DFT results

Crystal; Space group; Case; Theory; Remark; Result
Ba4CaGe; P4/nmm; -; r2SCAN; -; "density 3.62 g/cm³; crystal binding energy relative to isolated atoms 2.72 eV per atom; total density of states (TDOS) at EF 0.44 per eV per atom"
P2O5; C222_1, No. 20; -; a fit to the RPA's screening (on r2SCAN's bands); -; screening parameter 1.37 Å⁻¹
TiMoCo2Si2 (111); I-42d, No. 122; spin-unpolarized; r2SCAN+rVV10; may be polar; surface energy per unit area 3.04 J m⁻²
Sc3ZrIr4BiSb3; P-43m; (111) surface; r2SCAN; -; surface energy per unit area 1.32 J m⁻²
Na6Cd2O2(O2)3; P-6m2; -; r2SCAN+rVV10; -; incompressibility 70 GPa
PdGa2O3; P-1; -; r2SCAN; -; "density 7.07 g/cm³; decomposition energy (negative if stable) 86 meV/atom; crystal binding energy relative to isolated atoms 4.70 eV per atom; total density of states (TDOS) at EF 0.16 per eV per atom"
PaOs3B; Pm-3m; -; r2SCAN, from the elastic constants; -; "polycrystalline longitudinal sound velocity 5.15 km/s; shear-wave speed in the polycrystal 2.83 km/s; Debye temperature θD calculated from elastic constants 380 K"
Ba3RhSe5; C2/m, No. 12; -; r2SCAN; -; net magnetization 0.00 μ_B/atom
Hf2Ni5N; P-3, No. 147; -; r2SCAN; -; "density 11.18 g/cm³; decomposition energy (negative if stable) 214 meV/atom; crystal binding energy relative to isolated atoms 5.62 eV per atom; total density of states (TDOS) at EF 0.67 per eV per atom"
Ti6Fe4GeC6As; Pmm2, No. 25; -; r2SCAN; -; "maximum local magnetic moment 2.17 Bohr magnetons; magnetisation μ0M 0.00 T; modulus of the electron spin polarization P(EF) 0.00 %; energetic preference for ferromagnetism over the lowest-lying alternative ordering -61 meV per magnetic atom"
CuGa3O5; P2_1/m, No. 11; -; r2SCAN; -; E_form -1.80 eV per atom
Gd4O5; P-3m1, No. 164; -; r2SCAN; -; "maximum local magnetic moment 6.87 Bohr magnetons; magnetisation μ0M 0.00 T; energetic preference for ferromagnetism over the lowest-lying alternative ordering -19 meV per magnetic atom"